Calculated properties

[r2SCAN with spin-orbit coupling] LiAgSn2Te3 (space group R3m): VBM spin splitting (r2SCAN) = 18 meV, r2SCAN Rashba coefficient α_R at the valence band maximum = 0.58 eV Å, uniaxial share of the spin texture around the valence band maximum, calculated with r2SCAN = 50 %, overall uniaxial spin fraction at the valence band maximum in r²SCAN = 50 %, CB-edge spin splitting Δ_c from r2SCAN = 14 meV
[r2SCAN with spin-orbit coupling] IrI2Cl (space group C2/m): VBM spin splitting (r2SCAN) = 0.000 meV, r2SCAN Rashba coefficient α_R at the valence band maximum = 0.00 eV Å, CB-edge spin splitting Δ_c from r2SCAN = 0.000 meV, CBM Rashba splitting parameter calculated with r²SCAN = 0.00 eV Å, valley splitting Δ_v of the valence band edge at the r²SCAN level = 0.000 meV
[r2SCAN with spin-orbit coupling] Zn3PoBr4 (space group P1): VBM spin splitting (r2SCAN) = 73 meV, r2SCAN Rashba coefficient α_R at the valence band maximum = 0.56 eV Å, uniaxial share of the spin texture around the valence band maximum, calculated with r2SCAN = 79 %, overall uniaxial spin fraction at the valence band maximum in r²SCAN = 74 %, CB-edge spin splitting Δ_c from r2SCAN = 56 meV
[r2SCAN with spin-orbit coupling] GaSeBr (space group P3m1): VBM spin splitting (r2SCAN) = 0.000 meV, r2SCAN Rashba coefficient α_R at the valence band maximum = 0.00 eV Å, CB-edge spin splitting Δ_c from r2SCAN = 6 meV, CBM Rashba splitting parameter calculated with r²SCAN = 0.37 eV Å, uniaxial spin fraction at the CB edge (r2SCAN) = 50 %
[r2SCAN with spin-orbit coupling] rhombohedral BiAlO3 (space group R3c): VBM spin splitting (r2SCAN) = 26 meV, CB-edge spin splitting Δ_c from r2SCAN = 37 meV, CBM Rashba splitting parameter calculated with r²SCAN = 0.51 eV Å, uniaxial spin fraction at the CB edge (r2SCAN) = 56 %, overall proportion of CBM spin polarization along one axis from r2SCAN = 48 %
[r2SCAN with spin-orbit coupling] KGeI3 (space group Cc): VBM spin splitting (r2SCAN) = 10 meV, CB-edge spin splitting Δ_c from r2SCAN = 9 meV, CBM Rashba splitting parameter calculated with r²SCAN = 0.08 eV Å, uniaxial spin fraction at the CB edge (r2SCAN) = 74 %, overall proportion of CBM spin polarization along one axis from r2SCAN = 74 %
[r2SCAN with spin-orbit coupling] SbBr3 (space group P63/mmc): VBM spin splitting (r2SCAN) = 0.000 meV, r2SCAN Rashba coefficient α_R at the valence band maximum = 0.00 eV Å, CB-edge spin splitting Δ_c from r2SCAN = 0.000 meV, CBM Rashba splitting parameter calculated with r²SCAN = 0.00 eV Å, valley splitting Δ_v of the valence band edge at the r²SCAN level = 0.000 meV
[r2SCAN with spin-orbit coupling] NaZnAs (space group Pnma): VBM spin splitting (r2SCAN) = 0.000 meV, r2SCAN Rashba coefficient α_R at the valence band maximum = 0.00 eV Å, CB-edge spin splitting Δ_c from r2SCAN = 0.000 meV, CBM Rashba splitting parameter calculated with r²SCAN = 0.00 eV Å, valley splitting Δ_v of the valence band edge at the r²SCAN level = 0.000 meV
[r2SCAN with spin-orbit coupling] CdBrF (space group Pnma): VBM spin splitting (r2SCAN) = 0.000 meV, r2SCAN Rashba coefficient α_R at the valence band maximum = 0.00 eV Å, CB-edge spin splitting Δ_c from r2SCAN = 0.000 meV, CBM Rashba splitting parameter calculated with r²SCAN = 0.00 eV Å, valley splitting Δ_v of the valence band edge at the r²SCAN level = 0.000 meV
[r2SCAN with spin-orbit coupling] Ca4GeS5 (space group I4/mmm): VBM spin splitting (r2SCAN) = 0.000 meV, r2SCAN Rashba coefficient α_R at the valence band maximum = 0.00 eV Å, CB-edge spin splitting Δ_c from r2SCAN = 0.000 meV, CBM Rashba splitting parameter calculated with r²SCAN = 0.00 eV Å, valley splitting Δ_v of the valence band edge at the r²SCAN level = 0.000 meV
[r2SCAN with spin-orbit coupling] PtSnSe (space group P213): VBM spin splitting (r2SCAN) = 128 meV, CB-edge spin splitting Δ_c from r2SCAN = 28 meV, valley splitting Δ_v of the valence band edge at the r²SCAN level = 128 meV
[r2SCAN with spin-orbit coupling] ZrTe2Br2 (space group C2/m): VBM spin splitting (r2SCAN) = 0.000 meV, r2SCAN Rashba coefficient α_R at the valence band maximum = 0.00 eV Å, CB-edge spin splitting Δ_c from r2SCAN = 0.000 meV, CBM Rashba splitting parameter calculated with r²SCAN = 0.00 eV Å, valley splitting Δ_v of the valence band edge at the r²SCAN level = 0.000 meV
[r2SCAN with spin-orbit coupling] cubic CsSnCl3 (space group Pm-3m): VBM spin splitting (r2SCAN) = 0.000 meV, r2SCAN Rashba coefficient α_R at the valence band maximum = 0.00 eV Å, conduction-band split-off energy (r2SCAN) = 0.505 eV, CB-edge spin splitting Δ_c from r2SCAN = 0.000 meV, CBM Rashba splitting parameter calculated with r²SCAN = 0.00 eV Å
[r2SCAN with spin-orbit coupling] α-GeTe: VBM spin splitting (r2SCAN) = 175 meV, CB-edge spin splitting Δ_c from r2SCAN = 40 meV, CBM Rashba splitting parameter calculated with r²SCAN = 0.95 eV Å, uniaxial spin fraction at the CB edge (r2SCAN) = 79 %, valley splitting Δ_v of the valence band edge at the r²SCAN level = 175 meV
[r2SCAN with spin-orbit coupling] Pt3Se2I2 (space group R3m): VBM spin splitting (r2SCAN) = 0.000 meV, r2SCAN Rashba coefficient α_R at the valence band maximum = 0.00 eV Å, CB-edge spin splitting Δ_c from r2SCAN = 62 meV, valley splitting Δ_v of the valence band edge at the r²SCAN level = 0.000 meV
[r2SCAN with spin-orbit coupling] Tl2PbGeI6 (space group R3): VBM spin splitting (r2SCAN) = 0.000 meV, r2SCAN Rashba coefficient α_R at the valence band maximum = 0.11 eV Å, uniaxial share of the spin texture around the valence band maximum, calculated with r2SCAN = 42 %, overall uniaxial spin fraction at the valence band maximum in r²SCAN = 42 %, conduction-band split-off energy (r2SCAN) = 0.803 eV
[r2SCAN with spin-orbit coupling] Tl2HgI4 (space group I-4): VBM spin splitting (r2SCAN) = 199 meV, CB-edge spin splitting Δ_c from r2SCAN = 58 meV, valley splitting Δ_v of the valence band edge at the r²SCAN level = 199 meV
[r2SCAN with spin-orbit coupling] Na2TlAgF6 (space group R3): VBM spin splitting (r2SCAN) = 34 meV, CB-edge spin splitting Δ_c from r2SCAN = 0.000 meV, CBM Rashba splitting parameter calculated with r²SCAN = 0.01 eV Å, valley splitting Δ_v of the valence band edge at the r²SCAN level = 34 meV
[r2SCAN with spin-orbit coupling] LiSbO3 (space group R3c): VBM spin splitting (r2SCAN) = 1 meV, CB-edge spin splitting Δ_c from r2SCAN = 0.000 meV, CBM Rashba splitting parameter calculated with r²SCAN = 0.01 eV Å, valley splitting Δ_v of the valence band edge at the r²SCAN level = 1 meV
[r2SCAN with spin-orbit coupling] CdS (space group P3m1): VBM spin splitting (r2SCAN) = 0.000 meV, r2SCAN Rashba coefficient α_R at the valence band maximum = 0.03 eV Å, CB-edge spin splitting Δ_c from r2SCAN = 0.000 meV, CBM Rashba splitting parameter calculated with r²SCAN = 0.04 eV Å, valley splitting Δ_v of the valence band edge at the r²SCAN level = 0.000 meV
[r2SCAN with spin-orbit coupling] LiPbF3 (space group R3c): VBM spin splitting (r2SCAN) = 5 meV, r2SCAN Rashba coefficient α_R at the valence band maximum = 0.15 eV Å, uniaxial share of the spin texture around the valence band maximum, calculated with r2SCAN = 99 %, CB-edge spin splitting Δ_c from r2SCAN = 6 meV, CBM Rashba splitting parameter calculated with r²SCAN = 0.16 eV Å
[r2SCAN with spin-orbit coupling] CsAgF6 (space group R-3): VBM spin splitting (r2SCAN) = 0.000 meV, r2SCAN Rashba coefficient α_R at the valence band maximum = 0.00 eV Å, CB-edge spin splitting Δ_c from r2SCAN = 0.000 meV, CBM Rashba splitting parameter calculated with r²SCAN = 0.00 eV Å, valley splitting Δ_v of the valence band edge at the r²SCAN level = 0.000 meV
[r2SCAN with spin-orbit coupling] gamma′-GaSe: VBM spin splitting (r2SCAN) = 0.000 meV, r2SCAN Rashba coefficient α_R at the valence band maximum = 0.00 eV Å, CB-edge spin splitting Δ_c from r2SCAN = 0.000 meV, CBM Rashba splitting parameter calculated with r²SCAN = 0.00 eV Å, valley splitting Δ_v of the valence band edge at the r²SCAN level = 0.000 meV
[r2SCAN with spin-orbit coupling] Bi2SnSe4 (space group R3m): VBM spin splitting (r2SCAN) = 25 meV, CB-edge spin splitting Δ_c from r2SCAN = 25 meV, CBM Rashba splitting parameter calculated with r²SCAN = 0.11 eV Å, uniaxial spin fraction at the CB edge (r2SCAN) = 50 %, overall proportion of CBM spin polarization along one axis from r2SCAN = 50 %